{"formula": "Cr2GeC MAX phase", "sg": "P63/mmc", "case": "(10-12) surface", "xc": "r²SCAN", "work function [eV]": 4.37}
{"formula": "Co4HfMg2Mo", "sg": "P4/mmm", "xc": "r²SCAN", "maximum local magnetic moment [μ_B]": 1.34, "μ0M [T]": 0.00, "absolute value of the spin polarization at EF [%]": 0.00, "energy of the lowest non-ferromagnetic order relative to the ferromagnetic state [meV per magnetic atom]": -76}